DFT results

crystal, system, theory, remark, Voronoi spin population of the atom [electrons]
monoclinic HfO2, "pair made of the N interstitial and Hf-site Zr, charge 0, spin 1/2, about C1 symmetry, nucleus: Hf with 7 O at 2.09 to 2.29 Å and 1 N at 2.18 Å, 2.18 Å from the atom with the most spin", PBEsol on HSE06 geometries, this charge is never the stable one, 0.001